## fluorinated monoclinic HfO2(-111) surface at a F coverage of 18.3 nm⁻², reaction HfH2* + 2 F* → Hf vacancy + HfH2F2(g) at a top Hf atom (originally bonded to 6 F; already out on the surface, 6.3 Å from its lattice site), rebuilt surface, 1.31 nm² simulation cell
rev-vdW-DF2//r2SCAN+rVV10 results
remark: not checked against measurements; includes a rearrangement of the surface; the surface has many rebuilt forms, and lower ones may exist; the surface is metastable, as it has a lower form
desorption energy of the etching product: 2.07 eV

## 6-coordinate surface site on α-AlF3(01-12), reaction Al(THF)2* + 3 F* → Al vacancy + AlF3(THF)2(g) at a top Al atom (originally bonded to 6 F), surface area of 1.92 nm² per cell
rev-vdW-DF2//r2SCAN+rVV10 results
remark: not checked against measurements; a state may be metastable
desorption energy of the etching product: 4.39 eV

## InF3(01-12), reaction In(tfac)2* + F* → In vacancy + InF(tfac)2(g) (tfac = trifluoroacetylacetonate) at a top In atom (originally bonded to 6 F), 1.17 nm² cell
ωB97M-V//r2SCAN+rVV10 results
remark: not checked against measurements; a state may be metastable
desorption energy of the etching product: 3.92 eV

## (111)-oriented BaF2 surface, reaction Ba(C2H5)2* → Ba vacancy + Ba(C2H5)2(g) at a top Ba atom (originally bonded to 7 F), surface area of 1.48 nm² per cell
r2SCAN+rVV10 results
remark: not checked against measurements
desorption energy of the etching product: 5.32 eV

## clean CuO(111) surface, reaction CuCl2(PMe3)* + 2 H* (on O) → Cu vacancy holding 2 H + CuCl2(PMe3)(g) at a top Cu atom (originally bonded to 3 O), surface area of 1.39 nm² per cell
r2SCAN+rVV10 results
remark: not checked against measurements; a state may be metastable; another spin state is close in energy; r2SCAN+rVV10 distorts this crystal's cell
desorption energy of the etching product: 2.79 eV

## (110)-oriented MgF2 surface, reaction Mg(Me2amd)* + F* → Mg vacancy + MgF(Me2amd)(g) (Me2amd = N,N'-dimethylacetamidinate) at a top Mg atom (originally bonded to 5 F), surface area of 1.58 nm² per cell
HSE06-D3(BJ)//r2SCAN+rVV10 results
remark: not checked against measurements
desorption energy of the etching product: 5.53 eV

## NiCl2(10-14) plus one NiCl2 unit, reaction NiBr* + Cl* → NiClBr(g) at the added Ni atom (originally bonded to 4 Cl), surface area of 1.44 nm² per cell
HSE06-D3(BJ)//r2SCAN+rVV10 results
remark: not checked against measurements
desorption energy of the etching product: 1.50 eV

## ZrF4(100) in the β phase, reaction Zr(CF3COO)2* + 2 F* → Zr vacancy + ZrF2(CF3COO)2(g) at a top Zr atom (originally bonded to 6 F), surface area of 1.54 nm² per cell
rev-vdW-DF2//r2SCAN+rVV10 results
remark: not checked against measurements
desorption energy of the etching product: 3.25 eV

## clean hexagonal La2O3(0001) surface, reaction LaCl3(NH3)2* + 3 H* (on O) → La vacancy holding 3 H + LaCl3(NH3)2(g) at a top La atom (originally bonded to 6 O), surface area of 1.20 nm² per cell
RPBE//r2SCAN+rVV10 results
remark: not checked against measurements; a state may be metastable
desorption energy of the etching product: 0.83 eV

## δ-ZnCl2(100), reaction Zn(SMe2)* + 2 Cl* → Zn vacancy + ZnCl2(SMe2)(g) at a top Zn atom (originally bonded to 4 Cl), 1.82 nm² cell
RPBE//r2SCAN+rVV10 results
remark: not checked against measurements
desorption energy of the etching product: 0.68 eV

## (10-14)-oriented MnCl2 surface, reaction Mn(CNCH3)* + 2 Cl* → Mn vacancy + MnCl2(CNCH3)(g) at a top Mn atom (originally bonded to 5 Cl), surface area of 1.58 nm² per cell
HSE06-D3(BJ)//r2SCAN+rVV10 results
remark: not checked against measurements
desorption energy of the etching product: 2.96 eV

## (100)-oriented AgCl surface, reaction Ag(HCOO)* → Ag vacancy + Ag(HCOO)(g) at a top Ag atom (originally bonded to 4 Cl), surface area of 1.81 nm² per cell
ωB97M-V//r2SCAN+rVV10 results
remark: not checked against measurements; the whole slab distorted, so it may not be the real surface
desorption energy of the etching product: 2.76 eV

## LaF3(0001), reaction La(tfac)3* → La vacancy + La(tfac)3(g) (tfac = trifluoroacetylacetonate) at a top La atom (originally bonded to 9 F), 1.33 nm² cell
ωB97M-V//r2SCAN+rVV10 results
remark: not checked against measurements; a state may be metastable
desorption energy of the etching product: 5.45 eV

## surface-fluorinated α-Al2O3(0001), 10.2 F nm⁻², reaction Al(dmae)* + 2 F* → Al vacancy + AlF2(dmae)(g) (dmae = 2-dimethylaminoethoxide) at a top Al atom (originally bonded to 3 F and 3 O), rebuilt surface, 1.37 nm² simulation cell
HSE06-D3(BJ)//r2SCAN+rVV10 results
remark: not checked against measurements; the surface has many rebuilt forms, and lower ones may exist
desorption energy of the etching product: 6.02 eV